DFT results

1. ScIrO4 (P21/c), (001) surface: r2SCAN meta-GGA surface energy 1.33 J/m2